When Th6Mn23-type Fe$_{23}$Lu$_{6}$ (space group No. 225) is calculated with r2SCAN+rVV10, the shear modulus is 78 GPa and the elastic modulus (E) is 196 GPa.